Simulation summary

HISS gives the interstitial O$_{2}$ molecule in InGaZnO$_{4}$ (amorphous, low density, 5.53 g/cm³) (remark: a learned potential made the glass; not checked against measurements; it may sooner change its charge at most sites; a lower hop is often missed; one hop doesn't show how mobile it is) a site-to-site standard deviation of the lowest activation energy for a single O$_{2}$ hop (sites beside voids, charge 0) of 1.03 eV.